Simulation summary

| crystal | space group | method | result |
|---|---|---|---|
| Ba5ScSe6 | C2/m | r2SCAN+rVV10 | electrons per atom (filled shells, Ba 5p) 6.0; band centre from the Fermi level (filled shells, Ba 5p) -14.38 eV; electrons per atom (filled shells, Sc 3d) 1.6; electrons per atom (filled shells, Se 4p) 5.3; band centre from the Fermi level (filled shells, Se 4p) -3.64 eV |
| intermetallic La₂Pt₃Ga₄Al | P4̄m2, No. 115 | r2SCAN | electrons per atom (filled shells, Ga 4s) 1.1; band centre from the Fermi level (filled shells, Ga 4s) -6.76 eV; electrons per atom (filled shells, Ga 4p) 2.2; band centre from the Fermi level (filled shells, Ga 4p) -3.10 eV; electrons per atom (filled shells, Al 3p) 2.1; band centre from the Fermi level (filled shells, Al 3p) -3.54 eV |
| Fe₄O₅ (iron oxide) | Cmcm, No. 63 | r2SCAN+U | electrons per atom (filled shells, Fe 3d) 5.9; band centre from the valence band top (filled shells, Fe 3d) -5.18 eV; electrons per atom (filled shells, O 2p) 5.2; band centre from the valence band top (filled shells, O 2p) -4.20 eV |
| intermetallic La₂In₃Ga | Fmmm, No. 69 | r2SCAN | electrons per atom (filled shells, In 5p) 2.2; band centre from the Fermi level (filled shells, In 5p) -2.19 eV; electrons per atom (filled shells, Ga 4s) 1.0; band centre from the Fermi level (filled shells, Ga 4s) -6.68 eV; electrons per atom (filled shells, Ga 4p) 2.3; band centre from the Fermi level (filled shells, Ga 4p) -2.24 eV |
| intermetallic SrPdPtGa₂ | P4/nmm, No. 129 | r2SCAN | electrons per atom (filled shells, Ga 4p) 2.2; band centre from the Fermi level (filled shells, Ga 4p) -3.04 eV |
| Hf2PdAg3 | P4mm | r2SCAN | electrons per atom (filled shells, Hf 5d) 3.1; band centre from the Fermi level (filled shells, Hf 5d) -2.61 eV; electrons per atom (filled shells, Pd 4d) 9.2; band centre from the Fermi level (filled shells, Pd 4d) -3.63 eV; electrons per atom (filled shells, Ag 4d) 9.7; band centre from the Fermi level (filled shells, Ag 4d) -5.65 eV |
| La₂USe₅ (lanthanum uranium selenide) | Pnma, No. 62 | r2SCAN+rVV10 | electrons per atom (filled shells, Se 4p) 4.5; band centre from the valence band top (filled shells, Se 4p) -2.76 eV |
| Cs₂ThP₂O₈ | I4₁/amd, No. 141 | r2SCAN | electrons per atom (filled shells, P 3p) 1.0; band centre from the valence band top (filled shells, P 3p) -4.59 eV; electrons per atom (filled shells, O 2p) 5.0; band centre from the valence band top (filled shells, O 2p) -2.30 eV |
| Mg2HfRh4Sn | P4/mmm | r2SCAN | electrons per atom (filled shells, Hf 5d) 2.9; band centre from the Fermi level (filled shells, Hf 5d) -3.38 eV; electrons per atom (filled shells, Rh 4d) 8.6; band centre from the Fermi level (filled shells, Rh 4d) -2.95 eV; electrons per atom (filled shells, Sn 5s) 1.3; band centre from the Fermi level (filled shells, Sn 5s) -8.92 eV |
| Pd₂GaTe₃ (palladium gallium telluride) | P3̄m1, No. 164 | r2SCAN+rVV10 | electrons per atom (filled shells, Pd 4d) 9.2; band centre from the Fermi level (filled shells, Pd 4d) -3.85 eV; electrons per atom (filled shells, Ga 4s) 1.7; band centre from the Fermi level (filled shells, Ga 4s) -5.42 eV; electrons per atom (filled shells, Ga 4p) 1.6; electrons per atom (filled shells, Te 5s) 1.8 |
| Co₂InBr₈ (cobalt indium bromide) | C2/m, No. 12 | r2SCAN+U+rVV10 | electrons per atom (filled shells, Co 3d) 7.3; band centre from the valence band top (filled shells, Co 3d) -3.47 eV; electrons per atom (filled shells, In 5s) 0.9; band centre from the valence band top (filled shells, In 5s) -6.00 eV; electrons per atom (filled shells, In 5p) 1.5; electrons per atom (filled shells, Br 4p) 5.4 |
| intermetallic Ni₂Pt₃ | P1̄, No. 2 | r2SCAN | electrons per atom (filled shells, Ni 3d) 8.7; band centre from the Fermi level (filled shells, Ni 3d) -2.22 eV; electrons per atom (filled shells, Pt 5d) 9.0; band centre from the Fermi level (filled shells, Pt 5d) -3.64 eV |